DFT results

| Crystal | Theory | Interface separation energy [J/m^2] | Adhesion work (no more than twice the surface energy of the metal) [J/m^2] | Wetting angle θ [degrees] | Interfacial distance [angstrom] |
|---|---|---|---|---|---|
| Re(0001) on TaN(10−11) (ε-TaN structure) | r2SCAN+rVV10 | 3.79 | 3.79 | 80 | 1.53 |